formula & space group & case & functional & remark & ΔE_sub [eV] \\
\hline
orthorhombic Y₂PdCuAl₄ & Amm2 & substitutional nickel impurity at the copper site, 1 of 4 replaced & PET-OMat-S (machine-learned potential) & - & -0.69 \\
tetragonal TiAu₂ & I4/mmm & substitutional arsenic impurity at the titanium site, 1 of 9 replaced & r2SCAN & doubtful: it includes the strain energy of another functional's geometry & 2.57 \\
monoclinic Ga₇P₅Sb₂ & Cm & substitutional indium impurity at the gallium site (site 3 of 7), 1 of 21 replaced & PBEsol & - & 0.21 \\
orthorhombic Y₃AlC₃ & Pmma & substitutional gallium impurity at the aluminum site, 1 of 4 replaced & SOGGA & doubtful: it includes the strain energy of another functional's geometry & -0.20 \\